Calculated properties

ZrTiSe4 [C2] was studied in HSE12s+SOC, where its computed min. direct gap equals 0.417 eV.

Within PBE0-1/3, CaSbS<sub>3</sub> [R-3, no. 148] is found to have a computed energy band gap of 3.8 eV.

KBiSe2 [P4/mbm] (on the lattice of KAuSe2) was studied in AM05, where its N(E) within ~0.2 eV of E<sub>F</sub> equals 0.639 states/eV per atom.

Within r2SCAN+SOC, SiI<sub>3</sub>F [Pnma, no. 62] (4.5 GPa) (remark: doubtful) is found to have a conduction-band effective mass of 0.74 m_0.

Within r2SCAN+D3(BJ), C14H24Si2 [C2/m] (remark: doubtful: the cell isn't fully relaxed) is found to have an orientationally averaged effective hole mass (harmonic average) of 2.797 m_0.

K<sub>4</sub>Cd<sub>4</sub>As<sub>2</sub>BiSb [I4mm, no. 107] was studied in PBEsol, where its average volume per atom equals 29 Å³ per atom.

Cu<sub>4</sub>BaSe<sub>3</sub> [Cmcm, no. 63] ((100) in-plane biaxial strain of -1.5%) was studied in r2SCAN, where its average volume per atom equals 20 Å³ per atom.

Ag<sub>6</sub>Au<sub>2</sub>Fe [C2/m, no. 12] was studied in PBEsol, where its density ρ equals 12.46 g cm⁻³, its average nearest-neighbor distance equals 2.780 angstrom, its length of lattice vector a equals 12.38 angstrom, its cell parameter along the b axis equals 3.967 angstrom, its cell parameter along the c axis equals 6.299 angstrom and its interaxial angle β in the conventional cell equals 109.1 °.